Computed values

Calculations on tetragonal In6P5As (P-4m2) with SevenNet-0 (machine-learned potential) yield a lowest ω_opt(Γ) (< 0 if imaginary) of 39.50 cm^-1.
With MACE-MPA-0 (machine-learned potential), we obtain for orthorhombic ordered GaAs0.25Sb0.75 (Fmm2) a heat of formation of -0.19 eV/atom.
Calculations on monoclinic GaIn2N3 (Cm) (+2.4% [001] uniaxial strain, lateral dimensions fixed) with DFT (PBE) yield an average nearest-neighbour interatomic distance of 2.073 Å, a d_min(Ga–first shell) of 1.981 Å and a d_max from Ga to its first coordination shell of 2.059 Å.
With DFT (PBE), we obtain for trigonal LaLi3PSb (P3m1) a bulk modulus B of 47 GPa.
Calculations on tetragonal Pb4HgPd (I422) with DFT (PBE) yield a V/N of 27.2 Å^3/atom.
With DFT (PBEsol), we obtain for AgGaSeTe (P3m1) (-2.4% uniaxial strain along [0001]) (remark: doubtful) an E_strained − E_unstrained of 2.464 meV per atom.
With MACE-MPA-0 (machine-learned potential), we obtain for orthorhombic ordered Sn0.5Si0.25Ge0.25Se2 (Imm2) a heat of formation of -0.07 eV/atom.
Calculations on orthorhombic Ti2LaKO6 (Amm2) (under 4 GPa) with DFT (PBE) yield a V/N of 11.9 Å^3/atom.